Compound & Symmetry & Case & Method & Remark & Surface energy γ [J/m2] \\
\hline
Cu2HgSiSeTe3(010) surface & Cm & t_film = 12.8 Å & r2SCAN+SOC & doubtful: it includes the strain energy of another functional's geometry & 0.45 \\
TiTaSi & P4/nmm & (101) surface, 9.6 Å film & PET-MAD-S 1.6 (machine-learned potential) & - & 2.82 \\
Na2PtS2(100) surface & Cmc21 & t_film = 3.6 Å & SevenNet-l3i5 (machine-learned potential) & - & 0.65 \\
Ge3Se4(010) surface & C2/m & t_film = 3.7 Å & r2SCAN+SOC & doubtful: it includes the strain energy of another functional's geometry & 0.17 \\